crystal	system	theory	remark	C_Q(¹⁷O) [MHz]	quadrupolar asymmetry
amorphous InGaZnO<sub>4</sub>	O atom (bonded to 2 In and 1 Ga; 2.98 Å from the defect) at an O vacancy holding one H (charge -1; as H on metal; the missing O was bonded to 1 In, 1 Ga and 1 Zn; nearest metals In at 1.5 Å, Ga at 1.6 Å, Ga at 2.6 Å, Ga at 3.5 Å and Ga at 3.6 Å)	r²SCAN	such values missed their lab check; a learned potential made the glass; the structure isn't a minimum in HSE06; metals trap two of the electrons, and in HSE06 such forms are almost never as stable as charge +1	5.67	0.43